formula  space group  functional  remark  bulk modulus [GPa]
Na3HCl2  P-3m1  GAM  -  22
Ba2ScBiO6  R-3  GGA-PBEsol  doubtful: the cell is unstable against strain in DFT  128
Au5GaSb  P4/mmm  GGA-PBEsol  -  127
ordered Ga0.75Al0.25As0.5Sb0.5  P3m1  optPBE-vdW  -  51
Ti4PAsBiSb  P2/m  GGA-PBEsol  -  109
Sr3NiO4  R-3c  PET-OMat-S (machine-learned potential)  -  82
PbGeO4  P-421m  GGA-PBEsol  -  167
Ti6ZrMoC4  R3m  GGA-PBEsol  -  151
MgZn5S3Se3  P3m1  PET-OMat-S (machine-learned potential)  -  59
CaTl2Br4  C2/m  r²SCAN  -  13
Ti3Pt2Si  P4/mmm  HSEsol  -  206
Ti6InBi  Pm-3  r²SCAN  -  115